formula & symmetry & functional & result \\
\hline
Mg2Ni2PtZn5 & P4/mbm & r2SCAN & field gradient Vzz (Pt) -2.44 ×10²¹ V/m²; field gradient's asymmetry (Pt) 0.00 \\
Sr3Zn & Pnma & r2SCAN & field gradient Vzz (Zn) 2.46 ×10²¹ V/m²; field gradient's asymmetry (Zn) 1; quadrupole coupling size (Zn) 7.25 MHz; highest NQR line (Zn) 1.92 MHz \\
La2Ni4IrSb3 & P-4m2 & r2SCAN & field gradient Vzz (Ir) 7.96 ×10²¹ V/m²; field gradient's asymmetry (Ir) 0.00 \\
Rb3AuClF & P2_1/m & r²SCAN+rVV10 & field gradient Vzz (Au) -2.79 ×10²¹ V/m²; field gradient's asymmetry (Au) 0.69; quadrupole coupling size (Au) 36.9 MHz; highest NQR line (Au) 19.8 MHz \\
BaAu2F12 & P-4m2 & r²SCAN+rVV10 & field gradient Vzz (Au) -5.20 ×10²¹ V/m²; field gradient's asymmetry (Au) 0.29 \\
BaSrCa2Au & P4/mmm & r2SCAN & field gradient Vzz (Ba) -1.09 ×10²¹ V/m²; quadrupole coupling size (Ba) 6.24 MHz; highest NQR line (Ba) 3.12 MHz; field gradient Vzz (Sr) -9.39 ×10²¹ V/m² \\
YAuZn3 & Cmcm & r2SCAN & field gradient Vzz (Au) -9.90 ×10²¹ V/m²; field gradient's asymmetry (Au) 0.39; quadrupole coupling size (Au) 131 MHz; highest NQR line (Au) 67.1 MHz \\
AuSnSe & Pnma & r²SCAN+rVV10 & field gradient Vzz (Au) 15.4 ×10²¹ V/m²; field gradient's asymmetry (Au) 0.24; quadrupole coupling size (Au) 204 MHz; highest NQR line (Au) 103 MHz \\